crystal, space group, case, functional, remark, result
wurtzite AlN, No. 186, "Fe_Al center, charge 0, spin 5/2, about C3v symmetry, nucleus: N with 3 Al at 1.88 Å and 1 Fe at 1.97 Å, 1.97 Å from the atom with the most spin", DD-PBE0 on HSE06 geometries, -, ¹⁴N Fermi contact hyperfine constant 4.08 MHz; axial part b of the ¹⁴N hyperfine interaction (A∥ = a_iso + 2b) 0.92 MHz; ¹⁴N NQCC 0.28 MHz; N↑ − N↓ in the atom's Voronoi cell 0.172 electrons
"Ru(0001), with a quarter layer of O in hcp hollows (2×2)", -, "Cl atom (bonded to Ge; one of 3 alike) of intact adsorbed GeCl4, coverage 0.99 per nm²", PBEsol ΔSCF on r²SCAN+rVV10 geometries, "its lab check passed, but had no case like this; at best metastable, as a reacted form is lower", "binding energy of the Cl 2p3/2 photoemission line (zero at the Fermi level, calibrated using one measured line) 199.15 eV"